{"compound": "bare Ag(111)", "system": "recoil ejection of Ag from the surface, kick along the outward normal to the Ag atom, which has 9 Ag-Ag bonds to the surface and is outermost, 0.86 nm² cell at 0 K, one trajectory after a recoil of 3.86 eV", "method": "r2SCAN molecular dynamics", "force pulling the Ag back (at 21.95 fs) [eV/Å]": 0.66, "force pulling the Ag back (at 39.99 fs) [eV/Å]": 0.90, "force pulling the Ag back (at 63.16 fs) [eV/Å]": 1.16, "force pulling the Ag back (at 89.05 fs) [eV/Å]": 1.23, "force pulling the Ag back (at 113.88 fs) [eV/Å]": 1.15, "force pulling the Ag back (at 148.77 fs) [eV/Å]": 0.93}